| Crystal | Space group | Method | Result |
|---|---|---|---|
| SrPdIn3 | I4mm, no. 107 | r2SCAN | electrons per atom (filled shells, Pd 4d) 9.4; band centre from the Fermi level (filled shells, Pd 4d) -2.99 eV; electrons per atom (filled shells, In 5s) 1.2; band centre from the Fermi level (filled shells, In 5s) -5.45 eV; electrons per atom (filled shells, In 5p) 2.2; band centre from the Fermi level (filled shells, In 5p) -2.62 eV |
| Ba3InTi2O9 | P-3m1, no. 164 | r2SCAN | electrons per atom (filled shells, Ba 5p) 5.9; band centre from the Fermi level (filled shells, Ba 5p) -10.23 eV; electrons per atom (filled shells, In 5s) 0.5; band centre from the Fermi level (filled shells, In 5s) -5.27 eV; electrons per atom (filled shells, In 5p) 0.7; band centre from the Fermi level (filled shells, In 5p) -3.38 eV |
| Rb6BrCl2F3 | C2/m | r2SCAN+rVV10 | electrons per atom (filled shells, Rb 4p) 6.0; band centre from the valence band top (filled shells, Rb 4p) -8.80 eV; electrons per atom (filled shells, Br 4p) 5.8; band centre from the valence band top (filled shells, Br 4p) -0.47 eV; electrons per atom (filled shells, Cl 3p) 5.8; band centre from the valence band top (filled shells, Cl 3p) -0.87 eV |
| ordered RhGe0.25Si0.75 | Pm, no. 6 | r2SCAN | electrons per atom (filled shells, Rh 4d) 8.4; band centre from the Fermi level (filled shells, Rh 4d) -3.20 eV; electrons per atom (filled shells, Ge 4s) 1.4; band centre from the Fermi level (filled shells, Ge 4s) -9.29 eV; electrons per atom (filled shells, Ge 4p) 2.6; band centre from the Fermi level (filled shells, Ge 4p) -4.18 eV |
| KVO3 | Pbcm | r2SCAN | electrons per atom (filled shells, K 3p) 6.0; band centre from the valence band top (filled shells, K 3p) -10.93 eV; electrons per atom (filled shells, V 3d) 3.0; band centre from the valence band top (filled shells, V 3d) -2.79 eV; electrons per atom (filled shells, O 2p) 4.8; band centre from the valence band top (filled shells, O 2p) -1.79 eV |
| KSrAs | Pnma, no. 62 | r2SCAN+rVV10 | electrons per atom (filled shells, K 3p) 6.0; band centre from the valence band top (filled shells, K 3p) -14.28 eV; electrons per atom (filled shells, As 4s) 1.8; band centre from the valence band top (filled shells, As 4s) -8.57 eV; electrons per atom (filled shells, As 4p) 4.9; band centre from the valence band top (filled shells, As 4p) -0.49 eV |
| Sc4PdAgZn2 | R-3m, no. 166 | r2SCAN | electrons per atom (filled shells, Sc 3d) 2.0; band centre from the Fermi level (filled shells, Sc 3d) -1.79 eV; electrons per atom (filled shells, Pd 4d) 9.3; band centre from the Fermi level (filled shells, Pd 4d) -3.64 eV; electrons per atom (filled shells, Ag 4d) 9.7; band centre from the Fermi level (filled shells, Ag 4d) -5.37 eV |
| SbAsTe3 | Pnma, no. 62 | r2SCAN+rVV10 | electrons per atom (filled shells, Sb 5s) 1.9; band centre from the valence band top (filled shells, Sb 5s) -9.03 eV; electrons per atom (filled shells, Sb 5p) 2.8; band centre from the valence band top (filled shells, Sb 5p) -3.93 eV; electrons per atom (filled shells, As 4s) 1.9; band centre from the valence band top (filled shells, As 4s) -10.83 eV |
| NiBO3 | R-3c, no. 167 | r2SCAN+U | electrons per atom (filled shells, Ni 3d) 8.1; band centre from the Fermi level (filled shells, Ni 3d) -3.28 eV; electrons per atom (filled shells, B 2p) 1.0; band centre from the Fermi level (filled shells, B 2p) -5.14 eV; electrons per atom (filled shells, O 2p) 4.9; band centre from the Fermi level (filled shells, O 2p) -3.65 eV |
| C20H20Cl2MnN4O2 | P-1, no. 2 | r2SCAN+rVV10 | electrons per atom (filled shells, N 2p) 3.3; band centre from the valence band top (filled shells, N 2p) -5.15 eV; electrons per atom (filled shells, H 1s) 0.6; band centre from the valence band top (filled shells, H 1s) -7.24 eV; electrons per atom (filled shells, Mn 3d) 5.2; band centre from the valence band top (filled shells, Mn 3d) -1.96 eV |
| Li3Cr2TiO6 | P-1 | r2SCAN+U | electrons per atom (filled shells, Cr 3d) 4.1; band centre from the valence band top (filled shells, Cr 3d) -3.93 eV; electrons per atom (filled shells, Ti 3d) 2.2; band centre from the valence band top (filled shells, Ti 3d) -3.67 eV; electrons per atom (filled shells, O 2p) 5.1; band centre from the valence band top (filled shells, O 2p) -5.15 eV |
| GdRhSi3 | I4mm, no. 107 | r2SCAN | electrons per atom (filled shells, Gd 5d) 2.2; band centre from the Fermi level (filled shells, Gd 5d) -3.40 eV; electrons per atom (filled shells, Gd 4f) 7.1; band centre from the Fermi level (filled shells, Gd 4f) -5.50 eV; electrons per atom (filled shells, Rh 4d) 8.4; band centre from the Fermi level (filled shells, Rh 4d) -3.82 eV |
| BaHf2CuAs4 | Cmcm, no. 63 | r2SCAN | electrons per atom (filled shells, Ba 5p) 6.0; band centre from the Fermi level (filled shells, Ba 5p) -13.14 eV; electrons per atom (filled shells, Hf 5d) 2.8; electrons per atom (filled shells, Cu 3d) 9.7; band centre from the Fermi level (filled shells, Cu 3d) -3.13 eV; electrons per atom (filled shells, As 4s) 1.6 |
| C6H16Br4N2Pb | P21/c, no. 14 | r2SCAN+rVV10 | electrons per atom (filled shells, Pb 6p) 1.2; band centre from the valence band top (filled shells, Pb 6p) -2.76 eV; electrons per atom (filled shells, C 2p) 3.0; band centre from the valence band top (filled shells, C 2p) -4.96 eV; electrons per atom (filled shells, Br 4p) 5.5; band centre from the valence band top (filled shells, Br 4p) -1.71 eV |
| La2ONAt | C2/m, no. 12 | r2SCAN+rVV10 | electrons per atom (filled shells, La 5d) 1.5; band centre from the valence band top (filled shells, La 5d) -2.22 eV; electrons per atom (filled shells, La 4f) 0.2; band centre from the valence band top (filled shells, La 4f) -1.40 eV; electrons per atom (filled shells, O 2p) 4.7; band centre from the valence band top (filled shells, O 2p) -2.87 eV |
| RbRuCl6 | R-3m | r2SCAN+rVV10 | electrons per atom (filled shells, Rb 4p) 6.0; band centre from the valence band top (filled shells, Rb 4p) -8.95 eV; electrons per atom (filled shells, Ru 4d) 6.0; band centre from the valence band top (filled shells, Ru 4d) -3.92 eV; electrons per atom (filled shells, Cl 3p) 5.3; band centre from the valence band top (filled shells, Cl 3p) -1.92 eV |
| Ac2MgVO6 | R-3 | r2SCAN+U | electrons per atom (filled shells, O 2p) 4.9; band centre from the valence band top (filled shells, O 2p) -3.41 eV |
| C10H8N2O6V2Zn | P-1, no. 2 | r2SCAN+rVV10 | electrons per atom (filled shells, V 3d) 2.9; band centre from the valence band top (filled shells, V 3d) -3.47 eV; electrons per atom (filled shells, C 2p) 2.8; band centre from the valence band top (filled shells, C 2p) -4.71 eV; electrons per atom (filled shells, O 2p) 4.8; band centre from the valence band top (filled shells, O 2p) -2.54 eV |
| C17H15NO3 | P-1, no. 2 | r2SCAN+rVV10 | electrons per atom (filled shells, C 2p) 2.7; band centre from the valence band top (filled shells, C 2p) -5.42 eV; electrons per atom (filled shells, H 1s) 0.7; band centre from the valence band top (filled shells, H 1s) -6.11 eV; electrons per atom (filled shells, O 2p) 4.3; band centre from the valence band top (filled shells, O 2p) -4.94 eV |
| LaCo4Sn12 | Im-3, no. 204 | r2SCAN | electrons per atom (filled shells, La 5d) 2.4; band centre from the Fermi level (filled shells, La 5d) -2.47 eV; electrons per atom (filled shells, La 4f) 0.2; band centre from the Fermi level (filled shells, La 4f) -1.35 eV; electrons per atom (filled shells, Co 3d) 8.0; band centre from the Fermi level (filled shells, Co 3d) -1.63 eV |
| Au5Zn3In | P63/mcm, no. 193 | r2SCAN | electrons per atom (filled shells, Au 5d) 9.8; band centre from the Fermi level (filled shells, Au 5d) -4.96 eV; electrons per atom (filled shells, Zn 3d) 10; band centre from the Fermi level (filled shells, Zn 3d) -7.89 eV; electrons per atom (filled shells, In 5s) 1.2; band centre from the Fermi level (filled shells, In 5s) -6.66 eV |
| Mg3SnTe4 | I-42m | r2SCAN+rVV10 | electrons per atom (filled shells, Sn 5s) 2.0; band centre from the valence band top (filled shells, Sn 5s) -6.12 eV; electrons per atom (filled shells, Sn 5p) 1.8; electrons per atom (filled shells, Te 5s) 1.8; band centre from the valence band top (filled shells, Te 5s) -11.33 eV; electrons per atom (filled shells, Te 5p) 5.1 |
| LaPd4GaAl2 | R-3m, no. 166 | r2SCAN | electrons per atom (filled shells, Ga 4s) 1.1; band centre from the Fermi level (filled shells, Ga 4s) -7.68 eV; electrons per atom (filled shells, Ga 4p) 2.2; band centre from the Fermi level (filled shells, Ga 4p) -4.61 eV; electrons per atom (filled shells, Al 3p) 2.1; band centre from the Fermi level (filled shells, Al 3p) -3.27 eV |
| Sc6IrAs2 | P-62m, no. 189 | r2SCAN | electrons per atom (filled shells, Sc 3d) 1.9; band centre from the Fermi level (filled shells, Sc 3d) -1.99 eV; electrons per atom (filled shells, Ir 5d) 8.0; band centre from the Fermi level (filled shells, Ir 5d) -3.18 eV; electrons per atom (filled shells, As 4s) 1.6; band centre from the Fermi level (filled shells, As 4s) -11.61 eV |
| Tl2PbSnCl6 | P21/c, no. 14 | r2SCAN+rVV10 | electrons per atom (filled shells, Tl 6s) 2.0; band centre from the valence band top (filled shells, Tl 6s) -4.19 eV; electrons per atom (filled shells, Tl 6p) 0.7; electrons per atom (filled shells, Pb 6s) 2.0; band centre from the valence band top (filled shells, Pb 6s) -7.13 eV; electrons per atom (filled shells, Pb 6p) 1.3 |
| Hf2Ir2Au | P4/mbm | r2SCAN | electrons per atom (filled shells, Hf 5d) 3.0; band centre from the Fermi level (filled shells, Hf 5d) -3.19 eV; electrons per atom (filled shells, Ir 5d) 8.0; band centre from the Fermi level (filled shells, Ir 5d) -3.12 eV; electrons per atom (filled shells, Au 5d) 9.6; band centre from the Fermi level (filled shells, Au 5d) -4.62 eV |
| NbNiPt6 | Fmmm, no. 69 | r2SCAN | electrons per atom (filled shells, Nb 4d) 4.0; band centre from the Fermi level (filled shells, Nb 4d) -3.59 eV; electrons per atom (filled shells, Ni 3d) 8.8; band centre from the Fermi level (filled shells, Ni 3d) -1.89 eV; electrons per atom (filled shells, Pt 5d) 8.9; band centre from the Fermi level (filled shells, Pt 5d) -3.59 eV |
| Sr3(BO3)2 | Pnnm, no. 58 | r2SCAN | electrons per atom (filled shells, B 2p) 1.0; band centre from the valence band top (filled shells, B 2p) -3.94 eV; electrons per atom (filled shells, O 2p) 5.1; band centre from the valence band top (filled shells, O 2p) -2.27 eV |
| La4Au9Al13 | P-6m2 | r2SCAN | electrons per atom (filled shells, La 5d) 2.3; band centre from the Fermi level (filled shells, La 5d) -2.46 eV; electrons per atom (filled shells, La 4f) 0.2; band centre from the Fermi level (filled shells, La 4f) -1.97 eV; electrons per atom (filled shells, Au 5d) 9.5; band centre from the Fermi level (filled shells, Au 5d) -5.81 eV |
| Heusler UAu2In | - | r2SCAN | electrons per atom (filled shells, U 6d) 2.8; band centre from the Fermi level (filled shells, U 6d) -3.19 eV; electrons per atom (filled shells, U 5f) 3.0; band centre from the Fermi level (filled shells, U 5f) -0.62 eV; electrons per atom (filled shells, Au 5d) 9.5; band centre from the Fermi level (filled shells, Au 5d) -4.87 eV |
| KCuPO4·H2O | P21/c | r2SCAN+U | electrons per atom (filled shells, P 3p) 1.1; band centre from the valence band top (filled shells, P 3p) -5.06 eV; electrons per atom (filled shells, O 2p) 5.1; band centre from the valence band top (filled shells, O 2p) -2.95 eV |
| Bi2FeGaO6 | P21/c, no. 14 | r2SCAN+U | electrons per atom (filled shells, Ga 4s) 0.5; band centre from the valence band top (filled shells, Ga 4s) -6.51 eV; electrons per atom (filled shells, Ga 4p) 0.7; band centre from the valence band top (filled shells, Ga 4p) -4.68 eV; electrons per atom (filled shells, O 2p) 5.0; band centre from the valence band top (filled shells, O 2p) -2.92 eV |